Computed values

According to r²SCAN+rVV10, TiSeS [R3m] ((2,2) superlattice) has an average DOS within approximately ±0.4 eV of the Fermi level of 0.279 states/eV per atom.
At the MACE-MPA-0 (machine-learned potential) level, Hf₂Ir₃Ni₃ [Pmmm] shows a V/N of 14.5 Å^3/atom.